Calculated properties

DFT-HSE06 predicts that ordered CdS0.5Se0.5 (Pmm2, no. 25) has a calculated band-gap energy of 1.72 eV.
B3LYP gives LiNaO4Te (I-4, no. 82) (+0.8% uniaxial deformation along [110]) a calculated band-gap energy of 4.88 eV.
DFT-r2SCAN predicts that Bi2ClInSe3Te (Cm, no. 8) has a calculated band-gap energy of 1.41 eV.
DD-PBE0 predicts that Li4CuAsBrCl (Imm2) has a calculated band-gap energy of 2.54 eV.